DFT results

| Compound | Space group | Case | Theory | Result |
|---|---|---|---|---|
| cubic O4 Sr1 Zn3 | Pm-3m, no. 221 | - | MACE-MPA-0 (machine-learned potential) | formation energy per atom -1.55 eV per atom |
| trigonal As3 Ga2 In4 Sb3 | P3m1, no. 156 | - | LDA | formation energy per atom -0.13 eV per atom |
| monoclinic ordered In0.6Ga0.4P0.4Sb0.6 | C2, no. 5 | -0.8% equibiaxial strain in (010) | r²SCAN | distance from Sb to its farthest first-shell neighbor 2.822 angstrom; lattice strain perpendicular to the (010) planes 0.777 % |
| orthorhombic Al2 Ru1 | Fddd, no. 70 | +0.5% equibiaxial strain in (100) | r2SCAN+SOC | strain energy per atom 0.877 meV per atom; average in-plane stress (σ_xx + σ_yy)/2 (tensile > 0) 2.024 GPa |
| monoclinic scandium(III) selenide | P21/m, no. 11 | - | LDA | formation energy per atom -1.72 eV per atom |
| Ti2NbCu | Fm-3m | on the lattice of Ti2NbPd | r²SCAN | bulk resistivity at room temperature 45.4 μΩ·cm |
| TiIrRhPt | Pmmm | +3% uniaxial strain along [100] | r²SCAN | average volume per atom 14.5 Å³/atom |
| orthorhombic Au1 Bi1 K2 | Cmcm, no. 63 | - | GGA-PBEsol | Debye temperature from elastic wave velocities 116.5 K |